At the HSE06+BSE level, Ba1 Cu3 O4 in Cmmm, No. 65 (+4.5% strain applied along the [001] axis) shows a binding energy Eb of the lowest-energy direct exciton of 0.824 eV and a first bright exciton energy EX of 2.850 eV.

According to HSE06, Si3 Sn1 in P-6m2, No. 187 has an atomic volume of 23.4 Å³/atom.